Calculated properties

## Be-Hf co-doped wurtzite AlN with 4.17% Be and 4.17% Hf on the cation sites, zero pressure, one Al44Be2Hf2N48 SQS
r²SCAN+rVV10 results
remark: not checked against measurements
a-axis lattice parameter: 3.116 Å
unit-cell edge c: 4.967 Å